the gas-phase dissociation Cu(Me-amd)2⁻ (rearranged) → Cu(Me-amd) + Me-amd⁻, Me-amd: N,N'-dimethylacetamidinato
functional: ωB97M-V//ωB97X-D3(BJ)
remark: not checked against measurements; the double hybrid and the other functionals disagree
energy change on dissociation at 0 K: 3.00 eV